DFT results

Crystal  System  Theory  Remark  Lowest unoccupied level of the slab (after the step, with any gaseous product gone, relative to vacuum) [eV]
a-SiO2 with 4.1 F atoms/nm²  etch step (*O)SiF3 + HF(g) + HF(g) → *OH + HF(g) + SiF4(g) (HF breaking the last Si-O back bond, with a second HF as the proton's relay; once the site has reacted with 2 HF), at the Si that starts bonded to F at 1.56, F at 1.57, F at 1.57 and O at 1.60 Å, whose 1.60 Å bond breaks, 1.45 nm² cell  HSE06-D3(BJ)//r2SCAN+rVV10  one edge is a state of the slab's back; one patch of a glass that a learned potential made; one site of one small amorphous model; the surface is metastable, as it has a lower form  -1.83
H:Si(001)-2×1  reaction GeH3(g) + H* → GeH4(g) (abstraction by a radical) at a surface Ge atom next to Si, 2.36 nm² cell  r2SCAN+rVV10  its k-points omit Γ, so the gap may be too wide  -4.08